Calculated properties

With r2SCAN meta-GGA, we obtain for a Ge dangling bond (backed by three Ge) near the interface of GeO2 on Ge(001) (1.5 Å into the Ge from interface 2, total charge 0, reaction: Ge• + HF → Ge-F + H) (remark: one path at one site in one model; not checked against measurements) an E(separated products) − E(separated reactants) of 1.71 eV.

Calculations on Br incorporated on the O sublattice (Br_O) in wurtzite BeO (P6_3mc) with r2SCAN with HSE06 band edges (remark: a charge may not be stable; this method missed its lab check on levels) yield a zero-phonon line energy E_ZPL for capture of a hole by the defect with charge 0 of 8.38 eV, a Franck–Condon relaxation energy on hole trapping by the 0 charge state of 2.47 eV, an average phonon energy ⟨ħω⟩ for hole trapping at a defect of charge 0 of 104 meV, a lower bound on the Huang–Rhys factor S for hole capture in charge state 0 of 23.7, a classical barrier for nonradiative hole capture in charge state 0 of 3.52 eV and an emission bandwidth at 300 K for hole capture by a center of charge 0 of 1.22 eV.

Calculations on Re incorporated on the Ti sublattice (Re_Ti) in TiSi2 (Fddd) (rich limits from the elemental reference phases or the onset of spontaneous vacancy formation, neglecting secondary compound phases) with optB86b-vdW on r2SCAN geometries (remark: not checked against measurements) yield a Re impurity formation energy in the Ti-rich limit, referenced to bulk Re of 0.55 eV and a Re impurity formation energy in the Si-rich limit, referenced to bulk Re of -1.11 eV.

Calculations on the reaction Ca* + F* + HNMe2(g) → Ca(NMe2)* + HF(g) at a top Ca atom (originally bonded to 7 F) on (111) surface of CaF2 (simulation cell with a 1.52 nm² cross-section parallel to the surface) with ωB97M-V//r2SCAN+rVV10 (remark: not checked against measurements) yield a ΔE of ligand uptake of 2.21 eV.